Calculated properties

Task: estimate the ωB97M-V//r2SCAN+rVV10 result for the reaction Hf(C2H5)4* → Hf(C2H5)4(g) at the added Hf atom (originally bonded to 6 F) on HfF$_4$(100) with a single extra HfF$_4$ formula unit (1.52 nm^2 surface supercell) (remark: not checked against measurements).
Answer: E$_{des}$ of the etch product 1.48 eV